Simulation summary

WMo2SnTe8, 2D sheet, +0.75% uniaxial strain in its plane, at right angles to a shortest lattice vector
functional: rev-vdW-DF2
remark: doubtful
E_vac − EF: 4.66 eV

TaWS4, 2D sheet
functional: DFT-PBE
E_vac − EF: 5.80 eV

Ge (germanium), 2D sheet
functional: optB86b-vdW
E_vac − EF: 4.79 eV

TaWS2Se2, sheet, +0.8% uniaxial strain in its plane, at right angles to a shortest lattice vector
functional: DFT-r2SCAN
remark: doubtful
E_vac − EF: 5.72 eV